When intermetallic ZrRuCuAl (space group F-43m, no. 216) is calculated with PBEsol, the density is 7.786 g cm⁻³, the mean NN distance is 2.696 angstrom, the a-axis lattice constant is 6.226 angstrom and the mean Cu-site bond distance (CN = 8) is 2.696 angstrom. When HgZnSeTe (space group C2, no. 5) (P1 site ordering, fraction of unlike pairs = 67%) is calculated with HSE06, the calculated energy band gap is 0.88 eV.